Simulation summary

A pair made of a Cr interstitial and substitutional Ga (Cr_i–Ga_Si) in diamond cubic silicon (No. 227) (charge 0, spin 5/2, about C3v symmetry, nucleus: Si with 4 Si at 2.36 Å, 4.53 Å from the atom with the most spin, mean of 3 alike) was studied in HSE, where its net spin on the atom (in its Voronoi cell) equals 0.008 electrons, its net s spin on the atom (in its PAW sphere) equals 0.001 electrons and its net d spin on the atom (in its PAW sphere) equals 0.001 electrons.
Within HSE, an O atom (bonded to 1 Si at 1.65 Å and 2 In at 2.15 to 2.18 Å; 3.9 Å from the defect's centre; 1.5 Å into the amorphous SiO2 from the interface) at an O vacancy with added H (charge +3; 1.8 Å into the amorphous InGaZnO4 from the interface) in a stack of bilayer of a-SiO2 on top of a-InGaZnO4 (remark: one small model of the interface; includes a wider rearrangement of the stack; atoms move off their sites; the passivant doesn't stay bonded at the defect; a lower structure may be missing) is found to have an intrinsic-atomic-orbital (IAO) charge of O (ground state) of -0.88 e.
Within optB86b-vdW on r2SCAN geometries, Rh_i diffusion in iridium monosilicide (No. 62) (c > a > b) (remark: not checked against measurements) is found to have a migration barrier (along [010]) of 1.68 eV, a migration barrier (in all three dimensions) of 2.42 eV, a solution energy at the highest saddle (against bulk Rh) of 3.28 eV, an energy of the true interstitial above the lowest form, where it takes a host atom's site of 0.03 eV and a migration barrier as a true interstitial, never resting on a host atom's site of 2.10 eV.
the surface reaction Ni(cyclo[CCHCHCHCH])(NO)(ads) → Ni(NO)(ads) + cyclo[CCHCHCHCH](ads) on Ni2Al3(10-11) (Al termination) was studied in harmonic transition-state theory on rev-vdW-DF2 (remark: this method missed its lab check on barriers; a ligand is bound by another atom than usual; the surface itself rearranges; a lower path, on which other bonds change too, may exist; a lower minimum than the products' lies just after the saddle; DFT didn't follow the whole path), where its log10 of the backward rate constant in s⁻¹ (300 °C, per site at unit coverages) equals -4.2.
Within HSE06 ΔSCF on r2SCAN geometries, a Zn atom (with a share of the trapped electrons; neighbours O at 1.97, 2.09 and 2.21 Å; nearest metal Ga at 2.55 Å; 1.3 Å from the defect) at an O vacancy with one H 2.5 Å away (charge -1; as H on metal; the missing O was bonded to 1 Ga and 2 Zn; the metals nearest to the vacant site are Zn at 1.3 Å, Ga at 1.7 Å, Ga at 2.8 Å, Zn at 2.9 Å and Zn at 3.4 Å) in a-InGaZnO (In:Ga:Zn = 1:3:6) (remark: not checked against measurements; a learned potential made the glass; metals trap two of the electrons, and in HSE06 such forms are almost never as stable as charge +1; without the cell's charged background, about 0.2 eV higher per unit of positive charge) is found to have a core-level Zn 2p binding-energy shift (relative to its element's mean in the defect-free film) of -0.01 eV.
a free-standing (110) film of 8 cation layers cut from cubic (Fm-3m) ZrO2 (with 3 H2O taken up on each face per 36 Å² cell) was studied in r2SCAN+rVV10 (remark: not checked against measurements; the film left that phase as it relaxed, and what it became depends on the search), where its excess energy per surface area (mean of both faces, relative to the crystal and free H2O at 0 K) equals -0.566 J/m² and its energy relative to the bulk monoclinic (P21/c) phase and free H2O at 0 K equals -22.9 meV per cation.
Within harmonic transition-state theory on RPBE//rev-vdW-DF2, the reaction Sc(N(CH3)2)2* + H* → Sc(N(CH3)2)* + HN(CH3)2* on Sc/Si-terminated ScSi(010) (axes c < a < b) (remark: the saddle is only one stage's, and another may be higher; DFT didn't follow the whole path) is found to have a log10 of the backward rate constant in s⁻¹ (300 °C, per site at unit coverages) of 12.6.
Within r2SCAN+rVV10, the etch step (*O)3Si(OH) + H2O(g) → (*O)2Si(OH)2 + *OH (H2O breaking the Si-O back bond, with a neighbouring group of the surface as the proton's relay) on α-quartz SiO2(10-10) with a vicinal silanol density of 7.6 nm⁻² (1.31 nm² surface cell) is found to have a zero-point correction to the activation barrier (from the adsorbed state) of -0.07 eV, a zero-point correction to the transition-state energy (relative to the separated reactants) of 0.03 eV, a zero-point correction to the adsorption energy before reaction of 0.11 eV and a zero-point correction to the reaction energy (from the separated reactants to the product) of 0.13 eV.
Within vdW-DF2, MoF6 on an otherwise clean Pd(111) surface (intact molecule, surface coverage 0.95 nm^-2) (remark: the same calculation in r2SCAN+rVV10 missed its lab check) is found to have an adsorption energy (negative if bound) of -0.84 eV.
An O atom (bonded to 2 In and 2 Zn; 2.51 Å from the defect) at interstitial H (charge +1; as a hydroxyl; nearest metals Zn at 2.3 Å, Zn at 2.5 Å, In at 2.7 Å, In at 2.7 Å and In at 2.7 Å) in non-crystalline In-Zn oxide of metal composition In:Zn = 1:2 was studied in r²SCAN (remark: such values missed their lab check; a learned potential made the glass), where its quadrupole coupling C_Q of ¹⁷O equals -2.51 MHz and its field-gradient asymmetry η equals 0.73.
Within PBE0-D3(BJ)/SMD//B3LYP-D4 with 12 explicit outer waters, the C3H2O4²⁻ binding step [In(C3H2O4)2(H2O)2]⁻ + C3H2O4²⁻ ⇌ [In(C3H2O4)3]³⁻ + 2 H2O in water (ligand, in any protonation state: malonate) (remark: the same calculation in ωB97M-V/SMD missed its lab check; the method's mean absolute error on like measurements is 3.3 log units) is found to have a log10 of the binding constant at 25 °C of -1.4.
Within rev-vdW-DF2, the band of the bend of CH bonded to two C, Pt and Ru (mixed with the C-C stretch of CH bonded to two C, Pt and Ru; the 2nd highest in wavenumber of 8 such; 2 modes per cell) at the reacting site after the step Pt(MeCp)Me3 → C9H15Pt* + H* (Pt(MeCp)Me3 dissociates at a C-H bond of the ring's methyl) on clean Ru(0001) (cell area 1.0 nm²) (remark: not checked against measurements; the product may have lower forms) is found to have an infrared intensity (per cell, field normal to the surface) of 2.3 km/mol.
Within r2SCAN + T-matrix and Boltzmann transport, a Mn atom occupying a Ga lattice site (Mn_Ga) in β-gallium(III) oxide (No. 12) (octahedrally coordinated Ga site, +1 charge state, spin with 3 unpaired electrons, without carrier scattering, 1e20 cm⁻³ defects) (remark: this method missed its lab check on dopants that give free carriers; the defect's scattering is probably a little low; leaves out scattering by the defect's spin or reorientation) is found to have a mean phonon-defect scattering rate (1.5 THz) of 0.36 ns⁻¹, a mean phonon-defect scattering rate (2 THz) of 1.5 ns⁻¹, a mean phonon-defect scattering rate (3 THz) of 7.0 ns⁻¹, a mean phonon-defect scattering rate (4 THz) of 28 ns⁻¹ and a mean phonon-defect scattering rate (6 THz) of 37 ns⁻¹.
wurtzite GaN with Ca on 12.5% of the cation sites and Ge on 12.5% of the cation sites (stress-free, one quasi-random Ga36Ca6Ge6N48 cell) was studied in HSE (remark: this method missed its lab check), where its calculated band gap (counting any defect levels) equals 2.19 eV.
Within HSE, a Si dangling bond (backed by two Si and one Ge, a centre of the Pb family) with N in place of the Si near the interface of SiO2 on Si0.5Ge0.5(001) strained to Si (0.9 Å into the Si0.5Ge0.5 from interface 1) (remark: one site in one model) is found to have a net spin moment (charge state -2) of 0.00 μB, a length of the N atom's shortest bond, to Si (charge state -2) of 1.630 Å and an intrinsic atomic orbital (IAO) charge of the N atom (charge state -2) of -1.13 e.
Within r²SCAN, decohesion at a (111) layer of manganese atoms substituting for copper in copper (No. 225) (6.03 Mn atoms/nm² (1 per 3 primitive surface cells), charge-neutral supercell, cleaved between atomic layers 2.06 Å apart) (remark: this method missed its lab check) is found to have a change in the relaxed work of separation per Mn atom (its segregation energy from the crystal to the new surface, negative if it embrittles) of -0.12 eV and a relative change in the relaxed work of separation (from the pure crystal's) of -3.8 %.
the decomposition of surface-bound SiH(CH3)3 to surface-bound Si(CH3)3 and H on Mo(110) with 8.0 coadsorbed Cl atoms per nm² (surface cell area 1.12 nm²) was studied in RPBE//rev-vdW-DF2 (remark: the layer rearranges into a higher form than its reference, and a lower one may exist; the reactant is unbound in this method, so this means little), where its activation barrier from the adsorbed reactant equals 1.65 eV.
Within r2SCAN on r2SCAN+rVV10 geometries, a C atom (bonded to 3 H and N; one of 8 alike) of intact adsorbed Hf(NMe2)4 on β-Si3N4(10-10) surface with 4.5 NH2 and 4.5 NH groups per nm² (coverage = 0.76/nm2) is found to have a Bader charge of C (ground state) of 0.37 e, a Bader charge of C (with the core hole, counting its charge) of -0.76 e, an adsorbate's gain of Bader electrons with the core hole (which overstates the charge transfer) of 0.09 and a range of the initial-state C 1s shifts over the like atoms (highest less lowest) of 0.58 eV.
Within r²SCAN, a pair made of a P atom occupying a Ge lattice site and a B atom occupying a Ge lattice site (P_Ge–B_Ge) in zincblende Si0.5Ge0.5 (No. 216) (an ordered alloy, charge 0, Cs symmetry, local vibrational mode: the 10th highest of 10, in a phonon gap) is found to have a share of the mode's kinetic energy (on the defect's P) of 0.21, a share of the mode's kinetic energy (on a nearby Ge) of 0.09, a share of the mode's kinetic energy (on a Si 2.36 Å from the defect's P, the higher in share of 2 such) of 0.07, a share of the mode's kinetic energy (on a Si 2.36 Å from the defect's P, the lower in share of 2 such) of 0.06 and an angle of the motion from a ⟨110⟩ direction (for the defect's P) of 2 degrees.
the gas-phase exchange Pt(CH3)2(cod) + Al(C2H5)3 = Pt(C2H5)(CH3)(cod) + Al(C2H5)2(CH3) (cod: 1,5-cyclooctadiene) was studied in PBE0-D3(BJ)//ωB97X-D3(BJ) (remark: not checked against measurements), where its reaction enthalpy at 298 K equals -8.2 kJ/mol.
Br on F's site in CaF2 (Fm-3m) was studied in HSE (remark: this charge state isn't settled), where its distance from the Br atom to its nearest neighbour, F (charge +4) equals 1.89 Å, its displacement of the Br atom from the lattice site (charge +4) equals 0.01 Å, its distance from the Br atom to its nearest neighbour, F (charge +2) equals 1.94 Å, its displacement of the Br atom from the lattice site (charge +2) equals 0.20 Å, its distance from the Br atom to its nearest neighbour, Ca (charge 0) equals 2.64 Å and its displacement of the Br atom from the lattice site (charge 0) equals 0.01 Å.
Interstitial Mn in AlSb (F-43m) was studied in r2SCAN+rVV10 with HSE06 band edges (remark: a lower state may be missing; spin-orbit coupling matters here, and is left out; less sure for a partly filled d or f shell), where its transition level above valence band (+2/+1) equals 0.76 eV and its transition level below conduction band (+2/+1) equals 1.00 eV.
An O atom (bonded to 1 H at 0.97 Å, 1 Ga at 1.88 Å, 1 Zn at 1.96 Å and 1 In at 2.30 Å; bonded to the added H; 4.2 Å into the amorphous InGaZn4O7 from the interface) at C on O's site with added H (charge +7; 2.8 Å into the amorphous InGaZn4O7 from the interface) in a stack of bilayer of a-Al2O3 on top of a-InGaZn4O7 was studied in HSE06 ΔSCF (remark: atoms' shifts narrowly missed their lab check; one small model of the interface; includes a wider rearrangement of the stack; an unsure alignment; atoms move off their sites), where its core-level O 1s binding-energy shift (relative to the same atom without the defect) equals 3.27 eV.
Within r²SCAN, an excess Mg atom in non-crystalline ZrO2 (charge q = +2, E_F − E_VBM = E_g/2, mean of the per-cell minimum-energy sites) (remark: not checked against measurements; a learned potential made the glass) is found to have a solution energy (against bulk Mg) of -4.07 eV and a solution energy (against a free Mg atom) of -5.78 eV.
A Ta atom (in C8H24N4Ta; bonded to 4 N, and to 2 O of the surface) of the adsorbed product of the step O-H* + Ta(NMe2)5 → O-Ta(NMe2)4* + HNMe2 on hydroxyl-covered hexagonal La2O3(0001) bearing 10.0 OH groups per square nanometer (coverage = 0.83/nm2) was studied in PBEsol ΔSCF on r2SCAN+rVV10 geometries (remark: its lab check passed, but had no case like this; one of several forms of this termination; the surface is metastable, as it has a lower form; its calibration, in a metal, may not carry over; the product may have lower forms; a little less sure, as it converged slowly; less sure for a transition metal in a compound), where its core-level Ta 4f7/2 binding energy (from the vacuum level of the adsorbate-free surface, calibrated to one measured line) equals 27.85 eV.
Within RPBE at r2SCAN's lattice, a pair made of a C antisite on the Si site and a C antisite on the Si site (C_Si–C_Si) in zincblende silicon carbide (3C structure, net charge +1, Cs-symmetric geometry) is found to have a mean distance from C to 3 C neighbours (for the defect's C with the shorter distance to its nearest C) of 1.542 Å and a bond length C-C (the 4th shortest at the defect) of 1.574 Å.
the reaction Ir(EtCp)(chd)* → Ir(EtCp)* + chd* on Ir(111) precovered with 7.4 O per nm² (1.61 nm² cell, chd: 1,3-cyclohexadiene) was studied in harmonic transition-state theory on r2SCAN+rVV10//rev-vdW-DF2 (remark: the same calculation in rev-vdW-DF2 missed its lab check on clean surfaces' barriers; any barrier to entering the layer is left out; DFT didn't follow the whole path; may be too fast, as any rise to the separated fragments isn't counted), where its log10 of the reaction probability per collision from the gas (300 °C, if the layer doesn't block it) equals -3.8.
Within HSE, a Si dangling bond (backed by two Si and one Ge, a model of the Pb1 centre) with added F near the interface of SiO2 on strained Si0.75Ge0.25(001), lattice-matched in-plane to Si (located in Si0.75Ge0.25, interface 1 at a distance of 1.0 Å) (remark: one site in one model) is found to have a net spin moment (charge state 0) of 0.00 μB, a length of the F atom's shortest bond, to Si (charge state 0) of 1.611 Å and an intrinsic atomic orbital (IAO) charge of the F atom (charge state 0) of -0.54 e.
the F-43m phase of AlSb with Zn-for-Al substitution at 6.25% of the Al positions (doping level 1.1×10²¹ cm⁻³) (periodic doping, neutral charge state, lattice vectors held at pristine r2SCAN+rVV10 values, SOC off) was studied in r²SCAN (remark: not checked against measurements), where its Fermi level below the valence band edge equals 0.256 eV and its Fermi level below the conduction band edge equals 1.679 eV.
Within RPBE on r2SCAN geometries, an excess Nb atom in non-crystalline Ta39Al14N47 (inserted into the largest voids, then relaxed, average over sites) (remark: not checked against measurements; a learned potential made the glass) is found to have a solution energy (against bulk Nb) of 1.13 eV.
The recoil ejection of Rh from the surface of clean Rh(111) (outermost Rh atom (9 Rh–Rh bonds to the surface) given a recoil energy of 7.48 eV along the outward normal, 0.75 nm² cell, 0 K, single trajectory) was studied in r2SCAN molecular dynamics, where its greatest force pulling the Rh back equals 2.52 eV/Å, its rise of the Rh at the greatest force equals 1.62 Å, its angle of its flight from the normal (as the Rh comes clear) equals 0 degrees, its kinetic energy of its lateral motion (as the Rh comes clear) equals 0.00 eV, its kinetic energy of the slab (as the Rh comes clear) equals 0.12 eV and its largest displacement in the slab (as the Rh comes clear) equals 0.13 Å.
Within RPBE on r2SCAN geometries, Cd migration by the vacancy mechanism in MoP (P-6m2) (on Mo's site, paired with a vacancy of Mo) (remark: the same calculation in r2SCAN missed its lab check; a structure wasn't relaxed in its final electronic state; a saddle isn't fully relaxed) is found to have an activation energy of diffusion at a fixed vacancy concentration of 3.44 eV.